Crystal & Space group & Case & Functional & Remark & Substitution energy E_sub [eV] \\
\hline
CdAs4 & P2_1/c, No. 14 & Se_{As} (4-fold site), 1 out of 24 & r²SCAN & - & 0.3 \\
Co2CaBP & I4mm, No. 107 & Fe_{Co}, 1 out of 10 & r2SCAN+rVV10 & - & 0.4 \\
alpha-PbO2-type GeO2 & - & P_{Ge}, 1 out of 8 & HSE06 & doubtful: it includes the strain energy of another functional's geometry & 2.3 \\
TaNbGe & Pnma & Si substituting for Ge, 1 in 8 & PBEsol & - & -0.5 \\
MgLaNO & Pca21 & Bi substituting for Mg, 1 in 8 & PBEsol & - & 4.8 \\
gamma-GaSe & R3m & Sc substituting for Ga (site 2 of 2), 1 in 14 & rVV10 & doubtful: this method may have relaxed the cell to another structure than the given one & -1.1 \\
Mo5Ta4 & I4/mmm, No. 139 & Zr_{Ta}, 1 out of 12 & HSE06 & - & 0.8 \\
NiAg4Al5 & Pm & Si substituting for Al (site 1 of 5), 1 in 20 & r2SCAN+rVV10 & - & 1.0 \\
Rh2CuO4 & Fd-3m, No. 227 & S_{O}, 1 out of 16 & vdW-DF & doubtful: it includes the strain energy of another functional's geometry & 1.3 \\
Zn2CdS3 & Imm2, No. 44 & Ga_{Cd}, 1 out of 5 & PBEsol & - & 1.1 \\
S & P3_2, No. 145 & Pt_{S} (site 1 of 2), 1 out of 27 & HSE06+D3(BJ) & - & 1.0 \\
Ga3InP3Sb & Pm, No. 6 & Cd_{In}, 1 out of 4 & LDA & doubtful & 0.6 \\
GaPt2Ca2 & P-1, No. 2 & Al_{Ga}, 1 out of 6 & r2SCAN+SOC & doubtful: it includes the strain energy of another functional's geometry & -0.2 \\
Al5InAs5Sb & Pm, No. 6 & Si_{As} (site 2 of 5), 1 out of 20 & PBEsol & - & 1.6 \\
SrSiO3 & Pm-3m, No. 221 & H_{O}, 1 out of 24 & HSE06 & - & 5.7 \\
LuLa3BeS7 & P6_3, No. 173 & Br_{S} (site 1 of 3), 1 out of 14 & SOGGA & - & 0.3 \\
Hf3Zr3C2N4 & P3m1 & P substituting for C (next to 6 Zr), 1 in 6 & optB88-vdW & doubtful: it includes the strain energy of another functional's geometry & 1.2 \\
Ag3PSe4 & Pmn2_1, No. 31 & Ge_{Ag} (site 2 of 2), 1 out of 12 & r²SCAN & - & 1.2 \\
kesterite ZnCu2GeS4 & I-4, No. 82 & Na_{Cu} (site 1 of 2), 1 out of 10 & HSE06 & - & -0.8 \\
Ga4Pd3IrY2 & P-4m2, No. 115 & Zn_{Ga} (site 2 of 3), 1 out of 12 & PBEsol & doubtful: it relaxed to a cell whose proportions differ from the given one's by over 8% & 0.4 \\
Mg2AuSn & P4/mmm & Ag substituting for Au, 1 in 8 & r2SCAN+rVV10 & - & 0.8 \\
theta-TaN & P-6m2, No. 187 & vanadium substituting for Ta, 1 out of 18 & HSE06 & - & 0.2 \\
CuLaCaTe3 & Cmcm, No. 63 & Hg_{Cu}, 1 out of 6 & r2SCAN+D4 & doubtful & 1.1 \\
Ni4RuSi10 & C2/m, No. 12 & Co_{Ni} (site 2 of 2), 1 out of 12 & r²SCAN & - & -0.4 \\